Relaxed structures from a DFT study of these cases:
- an O dangling bond (backed by one Si) with added H near the interface of SiO2 on 3C-SiC(001)
- an O dangling bond (backed by one Si) near the interface of SiO2 on 3C-SiC(001)

They can include metastable forms and reference structures, such as a clean host or a free molecule. Learned potentials proposed many of the starting structures, and made any amorphous part.

A periodic cell (C78H5O73Si115, charge +1), relaxed in r2SCAN:
271
Lattice="11.1075 0 0 0 11.1075 0 -0.1106 0.0159 25.7535" pbc="T T T"
O 9.465 7.991 0.005
O 4.949 9.199 0.01
Si 0.579 4.384 0.499
Si 3.516 5.709 0.482
Si 7.904 4.88 0.553
Si 5.782 7.935 0.607
Si 8.62 9.25 0.609
Si 2.725 1.564 0.666
Si 10.998 0.107 0.813
Si 6.673 1.004 0.759
Si 9.394 2.437 0.825
Si 5.168 3.36 0.824
Si 10.241 6.854 0.83
Si 1.493 8.869 0.758
Si 4.199 10.295 0.896
C 2.081 5.064 1.552
C 4.617 6.84 1.599
C 6.484 4.295 1.728
C 7.208 8.571 1.669
C 1.275 0.943 1.755
C 8.053 1.681 1.847
C 3.834 2.526 1.817
C 10.652 3.428 1.763
C 8.929 5.934 1.755
C 0.409 7.761 1.805
C 9.718 10.265 1.775
C 5.511 0.046 1.874
C 2.879 9.449 1.861
Si 2.93 3.839 2.795
Si 5.541 5.585 2.763
Si 1.278 6.405 2.777
Si 8.042 7.249 2.799
Si 3.764 8.097 2.813
Si 8.889 0.407 2.904
Si 0.425 2.193 2.862
Si 7.26 3.014 2.899
Si 9.795 4.693 2.874
Si 10.609 8.999 2.892
Si 6.386 9.838 2.861
Si 2.076 10.745 2.92
Si 4.665 1.3 2.952
C 10.222 1.299 3.931
C 4.236 4.722 3.866
C -0.014 5.568 3.907
C 6.776 6.43 3.908
C 2.526 7.237 3.913
C 9.325 8.109 3.922
C 5.075 8.959 3.905
C 3.368 0.454 4.001
C 5.956 2.173 3.981
C 1.683 3.028 3.953
C 8.528 3.859 3.976
C 0.786 9.866 3.963
C 7.637 10.666 3.987
Si 9.374 2.572 5.046
Si 5.08 3.456 5.022
Si 0.824 4.298 5.032
Si 7.647 5.152 5.023
Si 3.386 5.981 5.005
Si 10.214 6.842 5.007
Si 5.929 7.697 5.017
Si 1.662 8.547 5.01
Si 8.494 9.387 5.047
Si 4.228 10.248 5.033
Si 11.056 0.029 5.05
Si 6.796 0.864 5.056
Si 2.52 1.744 5.061
C 1.235 0.881 6.135
C 8.088 1.716 6.123
C 3.808 2.595 6.128
C 10.652 3.437 6.129
C 6.364 4.302 6.108
C 2.104 5.144 6.113
C 8.935 5.997 6.112
C 4.651 6.845 6.105
C 0.383 7.699 6.098
C 7.211 8.54 6.127
C 2.94 9.401 6.111
C 9.782 10.257 6.118
C 5.508 11.11 6.127
Si 8.936 0.43 7.208
Si 4.657 1.296 7.211
Si 0.388 2.155 7.23
Si 7.225 3.007 7.192
Si 2.948 3.867 7.215
Si 9.787 4.716 7.213
Si 5.506 5.573 7.199
Si 1.24 6.425 7.197
Si 8.081 7.271 7.216
Si 3.792 8.124 7.202
Si 10.645 8.981 7.201
Si 6.369 9.829 7.217
Si 2.086 10.693 7.211
C 3.364 0.445 8.305
C 10.21 1.279 8.302
C 5.954 2.151 8.28
C 1.669 3.017 8.316
C 8.503 3.847 8.292
C 4.226 4.724 8.29
C -0.034 5.577 8.302
C 6.787 6.41 8.29
C 2.502 7.288 8.291
C 9.379 8.132 8.3
C 5.073 8.979 8.296
C 0.804 9.837 8.301
C 7.668 10.681 8.295
Si 6.823 0.866 9.362
Si 2.516 1.735 9.405
Si 9.356 2.555 9.383
Si 5.094 3.437 9.361
Si 0.812 4.299 9.403
Si 7.64 5.125 9.374
Si 3.352 6.006 9.368
Si 10.232 6.861 9.403
Si 5.934 7.692 9.372
Si 1.647 8.562 9.399
Si 8.537 9.411 9.396
Si 4.217 10.264 9.384
Si 11.054 11.107 9.407
C 5.535 0.022 10.415
C 8.934 5.98 10.432
C 4.623 6.846 10.448
C 7.253 8.532 10.431
C 1.206 0.87 10.486
C 8.102 1.687 10.49
C 3.828 2.614 10.462
C 10.628 3.41 10.466
C 6.363 4.257 10.474
C 2.082 5.19 10.49
C 0.393 7.735 10.541
C 2.912 9.413 10.492
C 9.804 10.256 10.552
Si 4.701 1.307 11.498
Si 2.961 3.92 11.542
Si 9.755 4.691 11.509
Si 5.482 5.568 11.515
Si 8.098 7.243 11.522
Si 6.394 9.828 11.455
Si 0.368 2.152 11.586
Si 7.24 2.952 11.562
Si 1.225 6.453 11.642
Si 3.775 8.117 11.554
Si 2.065 10.722 11.573
Si 8.949 0.431 11.654
Si 10.652 8.988 11.698
C 3.407 0.488 12.53
C 6.774 6.412 12.538
C 5.108 9.001 12.496
C 1.707 3.024 12.568
C 8.476 3.846 12.623
C 11 5.541 12.6
C 7.634 10.611 12.625
C 5.989 2.091 12.688
C 4.217 4.764 12.689
C 9.359 8.038 12.736
C 10.189 1.333 12.839
C 2.509 7.289 12.829
C 0.814 9.919 12.832
Si 5.992 7.757 13.539
Si 4.255 10.288 13.509
Si 2.679 1.823 13.604
Si 0.787 4.259 13.596
Si 7.491 5.078 13.617
Si 6.639 0.617 13.722
Si 5.093 3.429 13.662
Si 8.37 9.271 13.748
Si 9.433 2.802 13.842
Si 9.96 6.556 13.778
Si 3.627 6.142 13.889
Si 1.877 8.766 13.871
Si 0.211 0.272 13.956
O 3.867 2.625 14.44
O 6.287 4.279 14.442
O 4.885 7.035 14.432
O 3.189 9.545 14.436
O 5.337 11.035 14.423
O 1.559 1.066 14.488
O 10.754 3.511 14.459
H 1.704 4.886 14.504
O 8.635 5.849 14.464
O 7.101 8.501 14.468
H 9.221 9.762 14.818
O 7.54 0.599 15.067
O 10.848 6.585 15.126
O 8.567 2.794 15.248
O 1.203 8.575 15.331
O 3.223 5.716 15.414
O 10.677 0.052 15.457
Si 7.911 1.661 16.196
Si 0.465 7.484 16.225
Si 10.568 0.755 16.91
Si 2.672 5.561 16.905
O 6.586 2.029 17.049
O 0.204 2.187 16.961
O 2.121 4.046 16.964
H 5.868 9.62 16.958
O 8.998 1.046 17.206
O 1.457 6.607 17.151
O 10.506 8.193 17.178
Si 1.171 3.104 17.845
O 5.907 9.57 17.917
O 5.8 4.248 18.049
O 3.742 5.831 18.094
O -0.012 10.925 18.123
O 6.131 6.903 18.187
Si 6.075 2.706 18.412
O 8.25 8.391 18.376
O 2.119 2.053 18.633
Si 5.247 5.644 18.646
Si 9.759 7.91 18.566
Si 6.669 8.355 18.651
O 0.311 4.097 18.813
O 9.783 6.312 18.892
O 4.778 2.001 19.11
O 7.369 2.651 19.441
Si 10.636 10.493 19.603
Si 3.275 2.178 19.741
Si 10.557 5.133 19.683
O 10.481 8.871 19.686
O 9.137 11.108 19.864
O 3.16 3.669 20.329
O 5.435 5.533 20.253
O 6.465 8.577 20.255
O 9.449 4.155 20.417
O 0.447 0.082 20.733
Si 8.127 3.308 20.672
O 0.356 5.948 20.737
O 6.655 0.021 20.865
O 2.02 8.249 20.872
O 2.859 1.193 20.963
Si 8.228 0.174 21.142
O 4.295 9.741 21.112
Si 5.889 9.705 21.256
O 2.87 5.913 21.437
Si 1.521 6.796 21.446
O 8.542 1.855 21.591
O 7.159 4.046 21.679
Si 5.878 5.047 21.72
Si 1.592 0.564 21.779
Si 3.179 4.38 21.774
Si 2.998 9.13 21.862
O 4.664 4.23 22.39
O 8.718 10.407 22.405
H 8.835 1.994 22.508
O 2.152 10.349 22.499
O 6.315 6.282 22.61
O 2.094 3.826 22.801
O 6.344 9.484 22.8
O 0.964 1.565 22.916
O 1.121 7.019 23.008
O 3.466 8.164 23.07
O 8.228 7.802 23.311
Si 7.867 9.378 23.384
Si 1.458 2.815 23.87
Si 7.137 6.738 23.906
Si 2.383 7.361 23.977
O 2.977 6.071 24.695
O 0.383 3.585 24.802
O 7.722 5.56 24.811
O 6.104 7.389 24.927
O 8.104 9.884 24.888
O 2.483 2.396 25.025
O 2.001 8.238 25.219
H 7.05 0.25 25.405
O 3.339 0.287 25.742
O 10.059 1.27 25.724
O 5.779 2.224 25.707
O 8.52 3.55 25.689
O 4.355 4.51 25.709
O 10.89 5.773 25.684
O 0.532 10.072 25.74

A periodic cell (C78H5O73Si115, charge -1), relaxed in r2SCAN:
271
Lattice="11.1075 0 0 0 11.1075 0 -0.1106 0.0159 25.7535" pbc="T T T"
O 9.457 7.991 0.032
O 4.928 9.189 0.008
Si 0.57 4.388 0.482
Si 7.883 4.888 0.547
Si 3.504 5.727 0.451
Si 5.778 7.927 0.579
Si 8.611 9.259 0.598
Si 6.65 0.988 0.748
Si 2.702 1.564 0.656
Si 1.439 8.828 0.724
Si 10.984 0.109 0.813
Si 9.377 2.436 0.813
Si 5.144 3.354 0.817
Si 10.216 6.849 0.847
Si 4.177 10.284 0.884
C 2.067 5.076 1.544
C 4.611 6.835 1.594
C 6.459 4.29 1.728
C 7.193 8.573 1.665
C 1.259 0.937 1.761
C 8.032 1.672 1.841
C 3.812 2.521 1.819
C 10.639 3.425 1.759
C 8.903 5.93 1.772
C 0.374 7.757 1.834
C 2.847 9.417 1.824
C 9.707 10.264 1.784
C 5.484 0.037 1.875
Si 2.91 3.843 2.782
Si 5.52 5.581 2.754
Si 1.257 6.401 2.773
Si 8.018 7.25 2.795
Si 3.745 8.084 2.794
Si 8.869 0.404 2.898
Si 4.64 1.292 2.946
Si 0.406 2.189 2.856
Si 7.236 3.007 2.888
Si 9.775 4.686 2.868
Si 10.584 8.997 2.898
Si 6.365 9.831 2.852
Si 2.052 10.725 2.898
C 10.201 1.296 3.933
C 4.214 4.719 3.866
C 11.073 5.56 3.911
C 6.752 6.426 3.909
C 2.508 7.233 3.912
C 9.298 8.107 3.93
C 5.05 8.952 3.901
C 3.342 0.438 3.993
C 5.933 2.165 3.98
C 1.663 3.026 3.951
C 8.505 3.85 3.974
C 0.768 9.86 3.966
C 7.614 10.661 3.987
Si 11.036 0.025 5.046
Si 9.351 2.567 5.043
Si 5.057 3.45 5.016
Si 0.802 4.292 5.029
Si 7.624 5.146 5.017
Si 3.364 5.976 5.001
Si 10.191 6.836 5.004
Si 5.904 7.691 5.013
Si 1.642 8.54 5.006
Si 8.468 9.383 5.047
Si 4.204 10.239 5.027
Si 6.772 0.858 5.051
Si 2.497 1.735 5.051
C 1.213 0.876 6.136
C 8.064 1.709 6.123
C 3.783 2.586 6.125
C 10.629 3.431 6.13
C 6.34 4.296 6.107
C 2.082 5.138 6.115
C 8.91 5.99 6.113
C 4.627 6.84 6.107
C 0.36 7.694 6.098
C 7.185 8.535 6.129
C 2.917 9.395 6.112
C 9.759 10.253 6.119
C 5.483 11.103 6.126
Si 8.912 0.424 7.208
Si 4.632 1.288 7.21
Si 0.364 2.149 7.23
Si 7.2 3.001 7.191
Si 2.924 3.859 7.213
Si 9.763 4.71 7.212
Si 5.481 5.566 7.198
Si 1.216 6.419 7.198
Si 8.056 7.265 7.216
Si 3.767 8.118 7.203
Si 10.622 8.976 7.2
Si 6.342 9.823 7.217
Si 2.062 10.687 7.211
C 3.338 0.438 8.307
C 10.186 1.273 8.303
C 5.928 2.144 8.28
C 1.646 3.01 8.318
C 8.479 3.841 8.291
C 4.201 4.717 8.291
C 11.049 5.572 8.303
C 6.761 6.404 8.292
C 2.478 7.282 8.293
C 9.354 8.126 8.3
C 5.047 8.974 8.299
C 0.78 9.832 8.303
C 7.643 10.675 8.295
Si 6.797 0.859 9.364
Si 2.491 1.727 9.409
Si 9.331 2.55 9.385
Si 5.069 3.429 9.363
Si 0.787 4.294 9.406
Si 7.616 5.119 9.374
Si 3.326 6 9.372
Si 10.207 6.855 9.407
Si 5.906 7.687 9.376
Si 1.621 8.556 9.405
Si 8.511 9.406 9.399
Si 4.189 10.256 9.391
Si 11.029 11.102 9.411
C 5.508 0.016 10.417
C 8.907 5.975 10.432
C 7.224 8.527 10.432
C 1.181 0.864 10.491
C 8.076 1.681 10.488
C 3.802 2.604 10.464
C 10.603 3.406 10.466
C 6.34 4.25 10.47
C 2.056 5.184 10.492
C 4.594 6.841 10.452
C 0.368 7.729 10.546
C 2.883 9.404 10.5
C 9.778 10.25 10.552
Si 4.675 1.298 11.507
Si 2.936 3.914 11.545
Si 9.728 4.686 11.513
Si 5.459 5.56 11.514
Si 8.072 7.238 11.527
Si 6.365 9.822 11.461
Si 0.341 2.149 11.595
Si 7.214 2.945 11.565
Si 3.74 8.106 11.573
Si 2.033 10.713 11.587
Si 8.923 0.425 11.658
Si 1.198 6.445 11.656
Si 10.626 8.984 11.707
C 3.378 0.478 12.535
C 6.746 6.409 12.539
C 5.077 8.998 12.5
C 1.681 3.026 12.575
C 8.45 3.842 12.618
C 10.969 5.535 12.599
C 7.608 10.604 12.623
C 5.966 2.082 12.689
C 4.202 4.752 12.673
C 9.331 8.033 12.734
C 10.161 1.33 12.834
C 0.78 9.914 12.842
C 2.475 7.273 12.855
Si 5.963 7.755 13.545
Si 4.218 10.277 13.525
Si 2.651 1.818 13.61
Si 0.756 4.262 13.611
Si 7.467 5.072 13.619
Si 6.619 0.609 13.735
Si 5.07 3.423 13.665
Si 9.396 2.791 13.85
Si 9.939 6.555 13.789
Si 8.349 9.268 13.752
Si 3.617 6.103 13.904
Si 1.819 8.757 13.915
Si 0.172 0.275 13.98
O 3.847 2.612 14.43
O 6.26 4.28 14.432
O 4.847 7.046 14.43
O 3.147 9.534 14.448
O 5.31 11.027 14.422
O 1.533 1.058 14.484
O 10.719 3.503 14.453
H 1.658 4.91 14.521
O 8.609 5.847 14.458
O 7.077 8.498 14.463
H 9.21 9.759 14.815
O 7.533 0.584 15.06
O 10.834 6.592 15.115
O 8.514 2.782 15.226
O 3.32 5.528 15.386
O 1.099 8.601 15.354
O 10.628 0.09 15.463
Si 7.87 1.655 16.214
Si 0.457 7.438 16.274
Si 10.544 0.786 16.948
Si 2.741 5.47 16.901
H 6.084 9.566 16.927
O 6.522 2.012 17.003
O 0.165 2.22 16.969
O 2.152 3.975 16.972
O 1.579 6.577 17.011
O 8.964 1.053 17.209
O 10.515 7.966 17.331
Si 1.117 3.139 17.907
O 6.046 9.566 17.886
O 5.828 4.244 17.954
O 3.817 5.822 18.051
O -0.023 10.906 18.1
O 6.197 6.92 18.153
Si 6.003 2.694 18.388
O 8.334 8.392 18.548
Si 5.334 5.637 18.603
O 2.003 2.034 18.694
Si 6.741 8.351 18.702
O 0.392 4.186 18.842
Si 9.82 7.81 18.797
O 4.626 2.025 18.949
O 9.687 6.303 19.316
O 7.114 2.531 19.518
Si 10.655 10.493 19.614
Si 3.213 2.221 19.726
O 9.322 3.888 19.835
O 10.623 8.878 19.751
O 9.154 11.023 19.861
Si 10.62 5.055 19.963
O 5.533 5.508 20.198
O 0.844 6.236 20.157
O 3.146 3.717 20.321
O 6.362 8.571 20.27
Si 8.174 3.134 20.595
O 0.484 0.14 20.697
O 2.324 8.371 20.848
O 6.754 11.118 20.901
O 2.882 1.249 20.983
Si 8.33 0.294 21.185
Si 1.775 6.877 21.235
Si 5.97 9.758 21.297
O 4.385 9.952 21.299
H 10.716 4.776 21.423
O 8.598 1.845 21.521
O 3.121 5.987 21.516
O 7.369 4.12 21.6
Si 6.04 4.999 21.645
Si 1.59 0.633 21.76
Si 3.317 4.417 21.764
Si 3.088 9.275 21.956
O 4.821 4.143 22.292
O 8.809 10.388 22.399
O 2.129 10.439 22.539
O 6.341 6.258 22.593
O 1.214 7.012 22.797
O 6.426 9.455 22.834
O 0.986 1.659 22.886
O 2.263 3.892 22.861
O 3.452 8.331 23.226
O 8.284 7.794 23.354
Si 7.963 9.391 23.357
Si 1.499 2.881 23.829
Si 7.151 6.745 23.872
Si 2.341 7.365 23.899
O 3.042 6.144 24.673
O 0.417 3.634 24.783
O 7.717 5.585 24.833
O 6.107 7.384 24.912
O 8.149 9.904 24.89
O 2.459 2.404 25.039
O 1.683 8.055 25.171
H 7.008 0.201 25.41
O 3.32 0.284 25.745
O 10.052 1.273 25.736
O 5.755 2.213 25.714
O 8.495 3.557 25.707
O 4.322 4.5 25.709
O 10.854 5.77 25.704
O 0.528 10.084 25.746

A periodic cell (C78H5O73Si115, charge -1), relaxed in r2SCAN:
271
Lattice="11.1075 0 0 0 11.1075 0 -0.1106 0.0159 25.7535" pbc="T T T"
O 3.446 0.305 0.002
O 10.172 1.262 -0.002
O 9.485 8.004 0.02
O 4.946 9.212 0.016
O 0.663 10.061 0.007
Si 0.588 4.385 0.496
Si 3.527 5.74 0.456
Si 7.903 4.9 0.565
Si 5.779 7.937 0.588
Si 8.617 9.258 0.592
Si 2.731 1.597 0.686
Si 11.009 0.117 0.812
Si 6.684 1.015 0.76
Si 9.403 2.453 0.825
Si 5.17 3.37 0.839
Si 10.244 6.864 0.844
Si 1.477 8.859 0.776
Si 4.195 10.314 0.888
C 2.09 5.086 1.552
C 4.622 6.854 1.611
C 6.487 4.306 1.748
C 7.209 8.573 1.667
C 1.28 0.952 1.772
C 10.657 3.44 1.781
C 8.931 5.947 1.776
C 0.396 7.771 1.845
C 9.72 10.273 1.779
C 5.514 0.055 1.878
C 8.058 1.695 1.859
C 3.848 2.538 1.851
C 2.88 9.455 1.859
Si 2.936 3.859 2.795
Si 5.541 5.599 2.764
Si 1.282 6.413 2.779
Si 8.041 7.261 2.8
Si 3.769 8.105 2.809
Si 8.893 0.416 2.901
Si 0.427 2.203 2.866
Si 7.265 3.025 2.905
Si 9.8 4.702 2.879
Si 10.601 9.011 2.901
Si 6.389 9.842 2.853
Si 2.078 10.752 2.918
Si 4.674 1.307 2.961
C 10.224 1.307 3.942
C 4.239 4.736 3.878
C -0.009 5.575 3.92
C 6.778 6.441 3.918
C 2.53 7.249 3.921
C 9.32 8.12 3.937
C 5.078 8.968 3.912
C 3.372 0.458 4.009
C 5.964 2.179 3.995
C 1.687 3.04 3.961
C 8.532 3.869 3.989
C 0.788 9.875 3.973
C 7.639 10.672 3.99
Si 9.377 2.58 5.049
Si 5.084 3.465 5.023
Si 0.827 4.306 5.035
Si 7.649 5.162 5.025
Si 3.389 5.992 5.007
Si 10.216 6.851 5.008
Si 5.931 7.707 5.019
Si 1.665 8.555 5.01
Si 4.232 10.254 5.034
Si 11.059 0.038 5.052
Si 6.8 0.87 5.058
Si 2.524 1.753 5.059
Si 8.492 9.396 5.051
C 5.511 0.009 6.134
C 1.239 0.89 6.141
C 8.091 1.721 6.13
C 3.811 2.602 6.133
C 10.655 3.444 6.137
C 6.367 4.31 6.115
C 2.108 5.153 6.121
C 8.937 6.005 6.12
C 4.653 6.854 6.113
C 0.386 7.707 6.104
C 7.212 8.549 6.135
C 2.943 9.408 6.117
C 9.783 10.265 6.124
Si 8.939 0.436 7.21
Si 4.66 1.303 7.213
Si 0.391 2.162 7.231
Si 7.227 3.014 7.193
Si 2.952 3.874 7.216
Si 9.789 4.723 7.216
Si 5.508 5.581 7.201
Si 1.243 6.433 7.2
Si 8.083 7.279 7.219
Si 3.794 8.132 7.205
Si 10.648 8.989 7.202
Si 6.37 9.836 7.221
Si 2.089 10.701 7.212
C 3.367 0.451 8.309
C 10.213 1.284 8.304
C 5.957 2.157 8.284
C 1.674 3.023 8.319
C 8.504 3.853 8.295
C 4.231 4.731 8.294
C -0.031 5.584 8.305
C 6.788 6.417 8.295
C 2.506 7.295 8.295
C 9.381 8.139 8.303
C 5.075 8.986 8.303
C 0.807 9.844 8.302
C 7.671 10.688 8.3
Si 11.057 0.006 9.408
Si 6.825 0.872 9.366
Si 2.52 1.74 9.406
Si 9.358 2.559 9.382
Si 5.098 3.442 9.364
Si 0.816 4.304 9.404
Si 7.64 5.131 9.375
Si 3.357 6.012 9.371
Si 10.234 6.867 9.404
Si 5.935 7.698 9.377
Si 1.651 8.57 9.401
Si 8.54 9.418 9.4
Si 4.219 10.27 9.389
C 5.537 0.028 10.418
C 8.934 5.985 10.429
C 7.254 8.538 10.433
C 1.211 0.874 10.485
C 8.104 1.694 10.492
C 3.832 2.618 10.462
C 10.632 3.41 10.46
C 6.366 4.263 10.478
C 2.088 5.194 10.489
C 4.625 6.851 10.454
C 0.396 7.743 10.539
C 2.914 9.418 10.495
C 9.807 10.264 10.552
Si 4.703 1.312 11.503
Si 2.967 3.924 11.544
Si 9.756 4.69 11.498
Si 5.484 5.572 11.524
Si 8.102 7.248 11.523
Si 6.395 9.833 11.46
Si 0.371 2.153 11.586
Si 7.245 2.958 11.567
Si 1.229 6.459 11.639
Si 3.771 8.12 11.564
Si 2.066 10.727 11.578
Si 8.952 0.438 11.66
Si 10.656 8.997 11.699
C 3.409 0.491 12.533
C 6.781 6.416 12.54
C 5.108 9.005 12.498
C 1.713 3.023 12.559
C 8.487 3.85 12.623
C 11.003 5.536 12.568
C 7.635 10.616 12.623
C 5.99 2.098 12.685
C 4.218 4.769 12.693
C 9.364 8.044 12.73
C 10.197 1.341 12.836
C 2.504 7.295 12.835
C 0.814 9.928 12.828
Si 5.992 7.758 13.541
Si 4.255 10.29 13.516
Si 2.679 1.826 13.608
Si 0.802 4.273 13.577
Si 7.507 5.084 13.622
Si 6.644 0.627 13.723
Si 5.099 3.436 13.667
Si 9.981 6.554 13.754
Si 8.373 9.275 13.751
Si 9.453 2.81 13.851
Si 3.613 6.14 13.912
Si 1.861 8.774 13.885
Si 0.205 0.276 13.971
O 3.87 2.629 14.434
O 6.299 4.285 14.433
H 1.757 4.924 14.425
O 4.882 7.036 14.424
O 3.185 9.545 14.438
O 5.342 11.039 14.42
O 1.559 1.069 14.485
O 10.781 3.525 14.45
O 8.659 5.86 14.457
O 7.102 8.502 14.46
H 9.22 9.768 14.819
O 7.556 0.635 15.044
O 10.948 6.556 15.036
O 8.599 2.809 15.246
O 1.156 8.614 15.33
O 10.659 0.043 15.445
O 3.225 5.727 15.436
Si 7.916 1.685 16.204
Si 0.435 7.481 16.205
O 1.938 4.056 16.819
Si 2.595 5.522 16.907
Si 10.543 0.674 16.952
O 0.207 2.084 17.015
O 6.586 2.11 16.987
H 5.877 9.654 17.009
O 1.45 6.65 17.131
O 10.354 8.078 17.066
O 8.974 1.015 17.194
Si 1.188 3.051 17.843
O 5.804 4.348 17.926
O 6.018 9.663 17.957
O 3.611 5.678 18.146
O 11.014 10.755 18.088
O 5.818 7.024 18.194
O 8.15 8.106 18.323
Si 6.141 2.829 18.377
O 2.303 2.089 18.483
Si 9.687 7.726 18.501
Si 5.155 5.637 18.652
Si 6.609 8.347 18.689
O 9.821 6.136 18.79
O 0.366 4.011 18.852
O 4.876 2.118 19.096
O 7.466 2.842 19.307
O 10.427 8.662 19.592
Si 10.565 10.297 19.598
Si 3.351 2.158 19.716
Si 10.582 5.038 19.714
O 9.055 10.858 19.834
O 5.439 5.465 20.234
O 6.498 8.574 20.287
O 3.129 3.629 20.352
O 9.491 4.137 20.498
Si 8.206 3.179 20.709
O 0.388 5.944 20.692
O 0.441 10.839 20.7
O 3.006 1.059 20.821
O 6.643 0.013 20.895
H 0.851 1.984 20.926
O 2.012 8.241 20.887
Si 8.245 0.224 21.138
O 4.296 9.67 21.089
Si 5.88 9.719 21.267
O 8.582 1.782 21.431
Si 1.54 6.784 21.433
O 2.888 5.891 21.466
Si 1.47 0.765 21.577
O 7.165 3.962 21.648
Si 5.905 4.951 21.697
Si 3.169 4.34 21.79
Si 2.92 9.254 21.843
O 4.666 4.185 22.386
O 8.699 10.378 22.397
O 2.128 10.511 22.383
O 6.325 6.202 22.6
O 6.31 9.459 22.825
O 2.103 3.818 22.858
O 1.121 6.963 23.006
O 1.052 1.444 23.141
O 3.361 8.32 23.122
O 8.201 7.797 23.336
Si 7.85 9.387 23.354
Si 1.46 2.777 23.901
Si 7.106 6.727 23.883
Si 2.364 7.38 23.956
O 3.09 6.133 24.661
O 0.377 3.581 24.836
O 7.716 5.599 24.85
O 6.052 7.359 24.915
O 8.069 9.868 24.892
O 2.5 2.53 25.136
O 1.867 8.082 25.284
H 7.079 0.258 25.419
O 5.78 2.235 25.728
O 8.517 3.573 25.719
O 4.372 4.529 25.736
O 10.89 5.78 25.712
